Calculations on the (11-20) surface of LiNbO2 (R3m) (10.1 Å film) with HISS+SOC yield an EA of 2.31 eV.